Simulation summary

MgHg₃S₃Se [R3m, #160], (11-20) surface, 8.3-Å-thick slab / r2SCAN meta-GGA / calculated energy gap: 1.39 eV
ordered GaAs₀.₂₅Sb₀.₇₅ [P-4m2, #115], neutral vacant As site (Va_As), relative to the pure elements, supercell of 32 atoms / DFT (PBEsol) / E_f: 2.78 eV
La₂BiO₂ [I4/mmm, #139], Y replacing Bi (Y_Bi), 1/5 substitution / SG4 (remark: doubtful: it includes the strain energy of another functional's geometry) / ΔE_sub: 2.31 eV
BeZnS₂ [Cm, #8], (010) surface, 3.6-Å-thick slab / HSE06 hybrid DFT / average nearest-neighbor distance: 2.068 Å / slab thickness d between the centres of the outermost atoms: 2.381 Å / shortest interatomic distance: 1.996 Å
Ba₄GeTeI₂ [P2/m, #10] / r2SCAN meta-GGA / calculated energy gap between occupied and unoccupied states: 0.165 eV
Ni7Li3Cu2 [Pmm2] / r2SCAN meta-GGA / mean Li–neighbor distance (12 nearest neighbors): 2.516 Å
W₄MoS₇Se₃ [Cm, #8], nanosheet, layer count 1 / HSEsol+SOC (remark: doubtful) / valence band maximum below the vacuum level: 5.82 eV
Ba2Sr2HfSnS8 [Pm] / r2SCAN meta-GGA / mean atomic volume: 29.0 Å3/atom
ordered Sr₀.₅Ca₀.₅Se₂ [P4/nbm, #125] / SevenNet-l3i5 (machine-learned potential) / formation enthalpy: -1.32 eV per atom
Ga₆AlSb₇ [P1, #1], Cd replacing Ga (Cd_Ga) (site 5 of 6), 1/12 substitution / DFT-LDA / calculated energy gap between occupied and unoccupied states: 0.000 eV
palmierite-type strontium orthovanadate, Sn replacing vanadium (Sn_V), Sn doping level: 25% / LDA+U / total magnetic moment per cell: 1 μB
MgRuSi₄ [Fmmm, #69], neutral vacant Mg site (Va_Mg), relative to the pure elements, supercell of 24 atoms / DFT (PBEsol) (remark: doubtful: it relaxed to a cell whose proportions differ from the given one's by over 8%) / E_f: 0.91 eV
MgCuP [P6₃mc, #186] / r2SCAN meta-GGA / conduction-band effective mass: 0.35 m0
ordered CsCl₀.₇₅Br₀.₂₅ [Cmmm, #65], Se replacing Cl (Se_Cl) (site 2 of 2), 1/12 substitution / DFT (PBEsol) / ΔE_sub: 3.36 eV
Sn₂Ge₃C [Imm2, #44], (100) surface, 5.8-Å-thick slab / HSE06 hybrid DFT (remark: doubtful: it includes the strain energy of another functional's geometry) / surface energy σ: 0.71 J/m²
Sc2CoGa [Fm-3m], (110) surface, 4.5 Å film / DFT (PBEsol) (remark: not the ground state) / density of states within about 0.2 eV of the Fermi energy: 0.927 states/eV per atom / largest atomic spin magnetic moment: 0.000 μB